| Crystal | Space group | Theory | Formation energy [eV/atom] |
|---|---|---|---|
| 2MC-Sb$_5$O$_7$I | - | LAK | -1.34 |
| orthorhombic Ba$_2$BiInSe$_5$ | Cmc2$_1$ | AM05 | -1.22 |
| orthorhombic HoAu$_3$ | Pmmn | BEEF-vdW | -0.72 |
| monoclinic K$_2$Sn$_2$S$_5$ | C2/c | rev-vdW-DF2 | -0.83 |